First-principles data

orthorhombic Ta$_{4}$AlC$_{2}$ in Cmcm
functional: r²SCAN
shear elastic modulus: 121 GPa
tensile modulus: 311 GPa

ThZrC2 in R-3m
functional: r²SCAN
shear elastic modulus: 110 GPa
tensile modulus: 274 GPa

rhombohedral Li$_{4}$Hf$_{3}$S$_{8}$ in R$\bar{3}$m
functional: r²SCAN+rVV10
shear elastic modulus: 39 GPa
tensile modulus: 95 GPa

InGaSnO5 in P2/m
functional: r²SCAN+rVV10
shear elastic modulus: 64 GPa
tensile modulus: 169 GPa

trigonal Pd$_{2}$AuSn$_{2}$ in P3m1
functional: DFT-LDA
shear elastic modulus: 22 GPa
tensile modulus: 62 GPa

tetragonal Cu$_{2}$HgO$_{4}$ in I4$_{1}$/a
functional: r²SCAN+U
shear elastic modulus: 43 GPa
tensile modulus: 118 GPa

Ca3Mg9Al8Si12O48 in C2
functional: r²SCAN
shear elastic modulus: 96 GPa
tensile modulus: 243 GPa

rhombohedral InSbSi$_{2}$Te$_{6}$ in R3
functional: r²SCAN+rVV10
shear elastic modulus: 14 GPa
tensile modulus: 36 GPa

Ag2PbZnTe3S in Cm
functional: r²SCAN+rVV10
shear elastic modulus: 12 GPa
tensile modulus: 32 GPa

trigonal Na$_{2}$Sn$_{4}$O$_{9}$ in P$\bar{3}$c1
functional: r²SCAN
shear elastic modulus: 67 GPa
tensile modulus: 172 GPa

monoclinic Ca$_{3}$RhSn$_{3}$ in C2/m
functional: r²SCAN
shear elastic modulus: 27 GPa
tensile modulus: 69 GPa

NbGe32Si31 in P-43m
functional: r²SCAN
shear elastic modulus: 50 GPa
tensile modulus: 124 GPa

monoclinic Au$_{2}$TlBi$_{2}$ in C2/m
functional: r²SCAN
shear elastic modulus: 16 GPa
tensile modulus: 43 GPa

triclinic Mg$_{3}$V$_{4}$(PO$_{4}$)$_{6}$ in P$\bar{1}$
functional: r²SCAN+U
shear elastic modulus: 69 GPa
tensile modulus: 177 GPa

hexagonal Y$_{3}$IrGa$_{3}$Ge$_{2}$ in P$\bar{6}$2m
functional: r²SCAN
shear elastic modulus: 65 GPa
tensile modulus: 159 GPa

monoclinic Ca$_{7}$Ni$_{12}$ReO$_{32}$ in Cm
functional: r²SCAN+U
shear elastic modulus: 52 GPa
tensile modulus: 136 GPa

Ca23NiHf4O32 in Cmmm
functional: r²SCAN
shear elastic modulus: 73 GPa
tensile modulus: 180 GPa

monoclinic Sr$_{5}$YO$_{6}$ in C2/m
functional: r²SCAN
shear elastic modulus: 65 GPa
tensile modulus: 160 GPa

FeCoGa4 in I4/mmm
functional: r²SCAN
shear elastic modulus: 70 GPa
tensile modulus: 173 GPa

Zr2CuGa3 in Cm
functional: r²SCAN
shear elastic modulus: 76 GPa
tensile modulus: 190 GPa

Sr16Cu7MoO28 in P1
functional: r²SCAN+U
shear elastic modulus: 48 GPa
tensile modulus: 124 GPa

Li4LaP2 in R-3m
functional: r²SCAN
shear elastic modulus: 45 GPa
tensile modulus: 107 GPa

orthorhombic Cd$_{2}$ZnTe$_{2}$Se in Cmc2$_{1}$
functional: r²SCAN+rVV10
shear elastic modulus: 17 GPa
tensile modulus: 45 GPa

cubic ScNi in Pm$\bar{3}$m
functional: r²SCAN
shear elastic modulus: 50 GPa
tensile modulus: 130 GPa

tetragonal SrAu$_{2}$Ga$_{2}$ in P4/nmm
functional: r²SCAN
shear elastic modulus: 24 GPa
tensile modulus: 65 GPa

rhombohedral RhPd$_{23}$Sb$_{12}$Te$_{12}$ in R3
functional: r²SCAN
shear elastic modulus: 27 GPa
tensile modulus: 76 GPa

tetragonal ordered Hf$_{0.2}$Zr$_{0.8}$C in I4/mmm
functional: GGA-PBEsol
shear elastic modulus: 174 GPa
tensile modulus: 420 GPa

orthorhombic Ga$_{2}$GeO$_{5}$ in Pnnm
functional: r²SCAN
shear elastic modulus: 63 GPa
tensile modulus: 163 GPa

rhombohedral BaCu$_{2}$Ga in R$\bar{3}$m
functional: r²SCAN+rVV10
shear elastic modulus: 24 GPa
tensile modulus: 63 GPa

Li4UO5 in I4/m
functional: r²SCAN
shear elastic modulus: 55 GPa
tensile modulus: 137 GPa

hexagonal Hf$_{2}$Mn$_{3}$Si in P6$_{3}$/mmc
functional: r²SCAN
shear elastic modulus: 103 GPa
tensile modulus: 238 GPa

monoclinic Ba$_{4}$CaCu$_{2}$Cr$_{4}$F$_{28}$ in C2
functional: r²SCAN+U
shear elastic modulus: 20 GPa
tensile modulus: 53 GPa